Simulation summary

When RbMgAuSe$_{2}$ (Cmme) is calculated with r2SCAN+rVV10, the B is 25.3 GPa.
When TaNiRuRh (Pmmm) is calculated with r2SCAN, the B is 271 GPa.
We ran r2SCAN on elpasolite K$_{2}$NaScF$_{6}$ and found that its B is 47.6 GPa.
When AuSn$_{2}$SeS$_{3}$ (R-3m) is calculated with r2SCAN+rVV10, the B is 39.3 GPa.
We ran r2SCAN on Ba$_{3}$Ga$_{4}$ (Immm) and found that its B is 26.1 GPa.
When Zn$_{3}$In$_{2}$Te$_{6}$ (R3) is calculated with r2SCAN+rVV10, the B is 37.2 GPa.
We ran r2SCAN on HfZr$_{2}$Sb$_{3}$ (Cmcm) and found that its B is 95.3 GPa.
When BiAsSe3 (P21/m) is calculated with r2SCAN+rVV10, the B is 26.1 GPa.
When SrGaGeH (P3m1) is calculated with r2SCAN, the B is 50.3 GPa.
We ran r2SCAN on MgNiPt$_{4}$Ga$_{2}$ (P4/mmm) and found that its B is 195 GPa.
We ran r2SCAN+rVV10 on C$_{6}$H$_{14}$Cl$_{4}$N$_{4}$ (Pnnm) and found that its B is 25.1 GPa.
When Al$_{5}$Sb$_{3}$Se$_{3}$ (Pmm2) is calculated with r2SCAN+rVV10, the B is 39.7 GPa.
When CaLa$_{5}$Zn$_{6}$ (Cmmm) is calculated with r2SCAN, the B is 46.7 GPa.
We ran r2SCAN+rVV10 on Rb$_{2}$LiGaAs$_{2}$ (Ibam) and found that its B is 25.8 GPa.
When Ba2CuAuO4 (P4/mmm) is calculated with r2SCAN, the B is 75.5 GPa.
When CaGeS$_{2}$ (Pmc2$_{1}$) is calculated with r2SCAN, the B is 43.1 GPa.
When Hf$_{3}$Mn$_{2}$Ni (P4/mmm) is calculated with r2SCAN, the B is 167 GPa.
When BaZr(PO$_{4}$)$_{2}$ (P-3) is calculated with r2SCAN, the B is 34.8 GPa.
When Ti8Sn (I4/mmm) is calculated with r2SCAN, the B is 109 GPa.
We ran r2SCAN on Li2ZrF6 (C2/c) and found that its B is 72.7 GPa.
We ran r2SCAN on La$_{4}$IrGe$_{2}$ (C2/m) and found that its B is 58.1 GPa.
When ZrGeTe$_{3}$ (Pnma) is calculated with r2SCAN+rVV10, the B is 20.3 GPa.
We ran r2SCAN on Ag$_{3}$(PO$_{4}$)$_{2}$ (P-1) and found that its B is 57.7 GPa.
When Ti6Nb5Au (Immm) is calculated with r2SCAN, the B is 115 GPa.
When Ti6Zn5Ga (Cmmm) is calculated with r2SCAN, the B is 124 GPa.
When YCoS$_{3}$ (Pnma) is calculated with r2SCAN, the B is 96.6 GPa.
When Bi2O2S (Pnnm) is calculated with r2SCAN, the B is 53.8 GPa.
When LiClO4·3H2O (P63mc) is calculated with r2SCAN+rVV10, the B is 25.4 GPa.
When CuCo$_{4}$GaS$_{8}$ (F-43m) is calculated with r2SCAN, the B is 120 GPa.
We ran r2SCAN+rVV10 on Cs$_{2}$BaTa$_{6}$O$_{3}$Br$_{15}$ (P-31c) and found that its B is 24.3 GPa.
We ran r2SCAN on Bi6GaO12 (R-3) and found that its B is 103 GPa.
We ran r2SCAN on Ti4CAs2 (Pbam) and found that its B is 133 GPa.